We ran LDA on Zr2I4BrCl (space group Pm) (remark: doubtful: it includes the strain energy of another functional's geometry) and found that its energy relative to the composition-weighted average of ZrI2Cl and ZrI2Br in their Amm2 forms is -0.103 meV per atom.